Ge(110), with one H on each top Ge atom, etch step (*Ge)(*GeH)GeF2 + HCl(g) → (*Ge)GeClF2 + *GeH2 (HCl breaking the Ge-Ge chain bond; once the site has reacted with 1 HF), 1.36 nm² cell by HSE06-D3(BJ)//r2SCAN+rVV10 (remark: its k-points omit Γ, so the gap may be too wide) → calculated gap of the thin slab with its surface states (before the step) 2.41 eV, highest occupied level of the slab (before the step, relative to vacuum) -5.42 eV, lowest unoccupied level of the slab (before the step, relative to vacuum) -3.01 eV, calculated gap of the thin slab with its surface states (at the transition state) 1.53 eV, calculated gap of the thin slab with its surface states (with the products adsorbed) 1.84 eV
Cl interstitial in 4:1:1 (In:Ga:Zn) amorphous In-Ga-Zn oxide, at a site where it rests at charge -1 as a chloride ion, with Cl bonded to Zn at 2.53 Å, In at 2.68 Å, In at 2.71 Å, In at 2.93 Å, Fermi level at the conduction band minimum, against ½Cl2 by HSE06 (relaxed in HSE06) (remark: a learned potential made the glass; not checked against measurements; one site in one model) → formation energy (charge -1) -0.89 eV
the aqueous cleavage of the Si-H bond of Si(OH)2F-H by HF, 3 further explicit waters, etchant at 1 mol/L, associative path by DLPNO-CCSD(T)/CBS//B3LYP-D4 plus ωB97M-V/SMD solvation (remark: this method missed its lab check) → Gibbs energy of the reactant complex relative to the separated reactants (25 °C) 21.1 kJ/mol, Gibbs energy of the first transition state relative to the separated reactants (Si-F forms and 2 H transfers, 25 °C) 42.0 kJ/mol, Gibbs energy of the intermediate relative to the separated reactants (adduct, 25 °C) 28.3 kJ/mol, Gibbs energy of the second transition state relative to the separated reactants (Si-H breaks and H transfer, 25 °C) 76.0 kJ/mol, Gibbs energy of the product complex relative to the separated reactants (25 °C) -85.4 kJ/mol
AlClF$_{2}$* → AlF$_{2}$* + Cl* on Al/Rh-terminated RhAl(110) by r2SCAN+rVV10//rev-vdW-DF2 (remark: this method puts whole depositions too far uphill) → reaction energy (each species adsorbed separately) -0.11 eV